Computed values

The band of the O-C stretch of CH3 bonded to O (mixed with the Hf-O stretch of O bonded to C and Hf; the highest in wavenumber of 3 such; one mode per cell) at the reacting site before the step O-Hf(OMe)3* → O-HfH(OMe)2* + H2C=O (earlier: Hf(OMe)4 monomer binds at O-H and loses OMe as MeOH) on Q³ α-cristobalite SiO2(101) surface (4.9 SiOH nm⁻²) (1.6 nm² surface cell) was studied in rev-vdW-DF2 (remark: such values missed their lab check in r2SCAN+rVV10), where its ν̃_harm equals 1174 cm-1.